Simulation summary

When the initial uptake of HfCl4 after the inhibitor iodoethane (100 Pa; a full layer wherever it stays) on bare Cu(111) vs. a-HfO2 (6.7 OH/nm²) (p_precursor = 10 Pa) is calculated with transition-state theory on optB88-vdW//r2SCAN+rVV10 (no better than guessing on published processes) (remark: r2SCAN+rVV10 missed its lab check on sticking probabilities; first steps on ideal surfaces, not a film's selectivity; one patch of a glass that a learned potential made; the limits are for a further step that takes 1 s or no time; this approach missed its lab check on selectivity; uptake on HfO2 may be too high), the log10 uptake-rate ratio, Cu(111) over HfO2, at 150 °C (lower bound) is -8.1, the log10 uptake-rate ratio, Cu(111) over HfO2, at 250 °C (lower bound) is -9.5, the upper limit of the common logarithm of the uptake rate on Cu(111) divided by that on HfO2, 150 °C is 0.0 and the upper limit of the common logarithm of the uptake rate on Cu(111) divided by that on HfO2, 250 °C is 0.1.